First-principles data

We ran DD-PBE0 on HSE06 geometries on a V_Al-N_O pair in theta-Al2O3 (charge 0, spin 1, on the Al site with 4 O at a mean 1.77 Å and the O site with 3 Al at a mean 1.83 Å, about Cs symmetry, nucleus: Al with 6 O at 1.89 to 1.98 Å, part of the defect, 3.75 Å from the atom with the most spin) (remark: the isotropic part lacks core polarization) and found that its isotropic ²⁷Al hyperfine coupling a is -0.07 MHz and its axial ²⁷Al hyperfine coupling b (A∥ = a + 2b) is 0.36 MHz.